DFT results

DFT-LDA predicts that KNaSbNbO6 (F-43m) (remark: doubtful: the cell and its end members may not have kept one structure) has a mixing energy relative to K2SbNbO6 and Na2SbNbO6 in the Fm-3m structure of 1.727 meV per atom.